Computed values

1. α-cristobalite SiO2(101) with 4.9 single silanols per nm², etch step (*O)2SiF2 + H2O(g) + H2O(g) → (*O)SiF2(OH) + *OH + H2O(g) (H2O breaking the Si-O back bond, with a second H2O as the proton's relay; once the site has reacted with 1 HF), 1.63 nm² cell: HSE06-D3(BJ)//r2SCAN+rVV10 with a CCSD(T) cluster correction (remark: r2SCAN+rVV10 missed its lab check on barriers; a higher saddle may lie on the way; the saddle covers only a later part of the step; the saddle covers only part of the step) activation barrier (from the adsorbed state) 1.15 eV, transition-state energy (relative to the separated reactants) -0.18 eV, reverse barrier (from the adsorbed products) 0.49 eV, overall barrier (largest rise from any state to a later one, desorption included) 1.21 eV
2. hydrogen-passivated silicon (110) surface outside the reaction site, reaction Ge2H6(g) → Ge2H5* + H* (dissociative adsorption) at two top atoms that surface each other across a trough (bare Si and bare Si), surface cell area 1.25 nm²: RPBE//r2SCAN+rVV10 (remark: r2SCAN+rVV10 missed its lab check on barriers; a barrierless path may exist) activation barrier (from the adsorbed state) 0.02 eV, transition-state energy (relative to the separated reactants) 0.26 eV, reverse barrier 2.21 eV, overall barrier (largest rise from any state to a later one) 0.26 eV
3. Si₃N₄(0001) (β phase) covered by NH₂ at 6.0 per nm² and NH at 6.0 per nm², etch step (*N)SiF3 + HCOOH(g) → *NH + SiF3(OCHO)(g) (HCOOH breaking the last Si-N back bond; once the site has reacted with 2 HF), surface unit cell of 1.50 nm²: ωB97M-V//r2SCAN+rVV10 with a CCSD(T) cluster correction (remark: r2SCAN+rVV10 missed its lab check on barriers) activation barrier (from the adsorbed state) 0.95 eV, transition-state energy (relative to the separated reactants) 0.28 eV, reverse barrier (from an intermediate) 1.22 eV, overall barrier (largest rise from any state to a later one, desorption included) 0.95 eV
4. OH-terminated amorphous HfO₂ (6.7 OH nm⁻²), reaction CH3O3S* + H2O → MeSO3H + OH* at a full inhibitor layer of methanesulfonic acid (bound by MeSO3H + OH* → CH3SO3* + H2O; 4.2 per nm²), 1.19 nm² surface unit cell: rev-vdW-DF2//r2SCAN+rVV10 (remark: r2SCAN+rVV10 missed its lab check on layers' densities and losses; a higher saddle may lie on the way; one patch of a glass that a learned potential made) activation barrier (from the adsorbed state) 2.41 eV, transition-state energy (relative to the separated reactants) 1.60 eV
5. otherwise H-covered Si(110), reaction GeH2(g) → GeH2* (addition to dangling bonds; the Ge atom bridges the two sites) at two bonded surface atoms (bare Ge and bare Ge), 1.25 nm² cell: r2SCAN+rVV10 (remark: this method missed its lab check on barriers; no saddle was found) activation barrier (from the start of the path) 0.00 eV
6. amorphous TiO2 with 4.1 OH per nm², reaction MoCl5 → MoCl4* + Cl* at a full inhibitor layer of bis(dimethylamino)dimethylsilane (bound by SiMe2(NMe2)2 + H* → SiC4H12N* + C2H7N; 2.0 per nm²), 1.46 nm² cell: HSE06-D3(BJ)//r2SCAN+rVV10 (remark: not checked against measurements; its electronic state is in doubt; one patch of a glass that a learned potential made; the adsorbed precursor is ionized, so this holds only at about one per cell) activation barrier (from the adsorbed state) 0.21 eV
7. Mo (110), bare, reaction HCOOH → O2CH* + H* (by O-H scission), 1.12 nm² surface unit cell: r2SCAN+rVV10 (remark: this method missed its lab check on barriers) activation barrier (from the adsorbed state) 0.62 eV, transition-state energy (relative to the separated reactants) -1.32 eV
8. OH-terminated amorphous Al₂O₃ (7.2 groups/nm²) bearing O-Ru(PhEt)(Et-chd·H)* formed from Ru(PhEt)(Et-chd) and O-H*, reaction Ru(PhEt)(Et-chd·H)* + H2 → RuH(PhEt)* + Et-chd·H2, 1.11 nm² surface unit cell: optB88-vdW//r2SCAN+rVV10 (remark: not checked against measurements; a higher saddle may lie on the way; a lower path may exist; its electronic state is in doubt; one patch of a glass that a learned potential made; the slab has a lower form) activation barrier (from the adsorbed state) 1.42 eV, transition-state energy (relative to the separated reactants) 1.27 eV
9. Ge(100)-(2×1), with one H on each dimer atom, reaction Ge-H* + BuSH → Ge-SBu* + H2 (BuSH = butanethiol), 1.28 nm² cell: optB88-vdW//r2SCAN+rVV10 (remark: r2SCAN+rVV10 missed its lab check on barriers) activation barrier (from the adsorbed state) 1.54 eV, transition-state energy (relative to the separated reactants) 1.04 eV